Computed values

r2SCAN meta-GGA run on BaPtSi3 in I4mm, (100) surface, 6.6 Å film finished: vacuum work function = 3.63 eV
PBE+D3(BJ) run on B1 cesium chloride(001) slab, 10.3 Å film finished: ionization potential (IP) = 5.66 eV; vs experiment: CsCl (Pm-3m): ionisation energy = 7.71 eV (photoelectric threshold)
DFT (PBEsol) run on η-AuSn₄(001) slab in Ccce, 13.1 Å film finished: density of electronic states g(E) within roughly 0.2 eV on either side of the Fermi level = 0.524 states/eV per atom
WC run on θ-TaN in P-6m2, (11-20) surface, 13.2 Å film finished: density of electronic states g(E) within roughly 0.2 eV on either side of the Fermi level = 0.373 states/eV per atom
HSE06 hybrid DFT run on 3R-MoSSe in R3m, sheet, 1 layer (remark: doubtful) finished: electron affinity χ = 3.64 eV
MACE-MPA-0 (machine-learned potential) run on cubic K₂BiNbO₆ in Fm3̄m finished: enthalpy of formation = -1.92 eV/atom
DFT (PBE) run on monoclinic IrPt₃Ge₂Si₂ in Pm finished: a-axis lattice constant = 5.606 Å, unit cell dimension b = 3.664 Å, c-axis lattice parameter = 6.155 Å, β (conventional cell) = 90.17 degrees
PET-OMAD-S (machine-learned potential) run on tetragonal diplatinum silicide, point defect As_Si, 1 in 8 (remark: doubtful) finished: energy of substitution = 2.12 eV
DFT-LDA run on tetragonal Al₅PAs₄ in I4̄m2 finished: hole effective mass (harmonic mean over directions) = 0.248 m_0
DFT (PBE) run on rock-salt titanium carbide(110) slab in Fm3̄m, 12.3 Å film finished: surface energy = 3.60 J/m²; vs experiment: TiC (Fm-3m): mean surface energy = 1.19 J/m² (polycrystal)
PET-OMAD-S (machine-learned potential) run on θ-alumina(100) slab, 11.5 Å film finished: surface energy = 0.73 J/m²; vs experiment: Al2O3 (phase not stated): mean surface energy = 0.905 J/m² (face)
DFT (PBEsol) run on trigonal TaW₂(101̄0) slab in P3̄m1, 11.8 Å film finished: density of electronic states g(E) within roughly 0.2 eV on either side of the Fermi level = 0.676 states/eV per atom
rev-vdW-DF2 run on monoclinic WMoO₆ in Pm, freestanding sheet, 1 layer (remark: doubtful) finished: ionization potential (IP) = 9.00 eV
HSE06 hybrid DFT run on lead sulfide (PbS), slab model of the (001) surface, about 15 Å thick, with Sn for the outermost Pb finished: calculated direct band gap = 0.947 eV
PBE0 run on monoclinic GaAl₃PSbAs₂ in Pm finished: calculated band gap E_g = 2.01 eV
DFT (PBE) run on tetragonal carbon (C) in I4₁/amd, point defect N_C, under -1% of biaxial strain in the (001) plane, 1 in 32 (remark: doubtful: it includes the strain energy of another functional's geometry) finished: energy of substitution = 4.59 eV
DFT (PBEsol) run on monoclinic W₃MoGeSi₇ in Cm, point defect V_Si⁰ (site 7 of 7), 36-atom cell finished: density of electronic states g(E) within roughly 0.4 eV on either side of the Fermi level = 0.313 states/eV per atom
DFT (PBE) run on tetragonal Ba₄Hf₂ZrPbO₁₂ in I4/mmm (remark: doubtful: the cell and its end members may not have kept one structure) finished: energy of mixing ΔE_mix (reference states: Ba₂HfPbO₆ and Ba₂HfZrO₆, both in space group P4/mmm) = -7.673 meV/atom
DFT (PBEsol) run on Cu2GaAlO4 in P-3m1 finished: electron effective mass m* = 0.54 m_0
r2SCAN+rVV10 run on monoclinic SnBiSbTe₄ in C2/m, freestanding sheet, 1 layer (remark: doubtful) finished: electron affinity χ = 4.18 eV
r2SCAN meta-GGA run on orthorhombic SiGe in Imm2, point defect S_Ge (site 1 of 5), 20% S finished: calculated highest occupied to lowest unoccupied eigenvalue gap = 0.000 eV
DFT (PBE) run on hexagonal PrRu₃C₂ in P6/mmm finished: density of electronic states g(E) within roughly 0.4 eV on either side of the Fermi level = 1.053 states/eV per atom, spin polarisation near the Fermi level = 71.10 %, maximum local spin moment = 1.845 Bohr magnetons
PET-MAD-S 1.6 (machine-learned potential) run on trigonal HgZnS₂(112̄0) slab in P3m1, 7.9 Å film finished: surface energy = 0.26 J/m²
r2SCAN meta-GGA run on Ta2NbCN2 in Amm2, (010) surface, 18.3 Å film finished: density of electronic states g(E) within roughly 0.2 eV on either side of the Fermi level = 0.324 states/eV per atom
DFT (PBEsol) run on tetragonal niobium phosphide (NbP) in I4₁md, (110) surface, 10.6 Å film finished: mean nearest-neighbour distance = 2.467 Å, film thickness measured between the outermost atomic centers = 9.464 Å, smallest interatomic separation = 2.373 Å
r2SCAN+D3(BJ) run on trigonal Hf₂SSe₂Te in P3m1, point defect Se_S⁰, 24-atom cell, from the pure elements finished: defect formation enthalpy ΔH_f = 0.37 eV
HSE06@PBE run on rhombohedral LuInAl₂O₆ in R3 finished: calculated band gap E_g = 4.58 eV
rVV10 run on rhombohedral ScGaAlInO₆ in R3, point defect Cd_Al, 1 in 4 finished: net spin magnetization integrated over the cell = 1 Bohr magnetons, maximum local spin moment = 0.109 Bohr magnetons
HSE06@PBE run on SrSbSe3 in R-3 finished: calculated band gap E_g = 1.94 eV
DFT-LDA run on trigonal PtNiAl₃(112̄0) slab in P3m1, 4.1 Å film (remark: doubtful) finished: density of electronic states g(E) within roughly 0.2 eV on either side of the Fermi level = 0.520 states/eV per atom
HSE06 hybrid DFT run on InAl2SbAs2 in Imm2, (100) surface, 6.3 Å film finished: calculated band gap E_g = 0.72 eV
DFT (PBE) run on rhombohedral NbSiC₂ in R3m finished: density of electronic states g(E) within roughly 0.2 eV on either side of the Fermi level = 0.463 states/eV per atom, mean Fermi velocity ⟨v_F⟩ = 3.378 10⁵ m/s